DFT results

Within HSE06, Rh4Ni3PtGe4 (P-43m, #215) is found to have a heat of formation of -0.48 eV atom⁻¹.